At the r2SCAN level, a Ga atom (bonded to 4 O; 3.83 Å from the defect) at interstitial H (charge +1; as a hydroxyl; nearest metals In at 2.5 Å, Zn at 2.6 Å, Zn at 2.8 Å, Ga at 2.9 Å and Zn at 3.2 Å) in InGaZnO4 in a low-density amorphous state at 5.53 g/cm³ (remark: such values missed their lab check; a learned potential made the glass) shows a ⁷¹Ga C_Q of -4.9 MHz and an electric field gradient asymmetry parameter of 0.30.
According to HSE06 on r2SCAN geometries, a Ga atom (bonded to 4 O; 3.56 Å from the defect) at interstitial H (charge -1; as a hydroxyl; nearest metals Zn at 2.5 Å, Ga at 2.5 Å, Ga at 2.6 Å, Ga at 2.8 Å and Ga at 3.2 Å) in non-crystalline In–Ga–Zn oxide with [In]:[Ga]:[Zn] = 2:3:1 (remark: such values missed their lab check; a learned potential made the glass; metals trap two of the electrons, and in HSE06 such forms are almost never as stable as charge +1) has a ⁷¹Ga C_Q of 6.7 MHz.
According to HSE06 on r2SCAN geometries, a Ga atom (bonded to 6 O; 3.72 Å from the defect) at an O vacancy holding one H (charge +1; as H on metal; the missing O was bonded to 2 Ga and 1 Zn; nearest metals Ga at 1.9 Å, Zn at 1.9 Å, Ga at 2.4 Å, Ga at 2.4 Å and Ga at 3.4 Å) in non-crystalline In–Ga–Zn oxide with [In]:[Ga]:[Zn] = 2:1:1 (remark: such values missed their lab check; a learned potential made the glass; the sign means little, as η is near 1) has a ⁷¹Ga C_Q of -15.6 MHz.
According to HSE06 on r2SCAN geometries, a Ga atom (bonded to 4 O; to 5 O without the defect; 3.82 Å from the defect) at interstitial H (charge +1; as a hydroxyl; nearest metals Ga at 2.3 Å, Ga at 2.4 Å, Ga at 2.5 Å, Ga at 2.8 Å and Ga at 3.4 Å) in amorphous oxide of In and Ga in the atomic ratio 1:5 (remark: such values missed their lab check; a learned potential made the glass; includes a lasting rearrangement of the glass; the sign means little, as η is near 1) has a ⁷¹Ga C_Q of 24.2 MHz.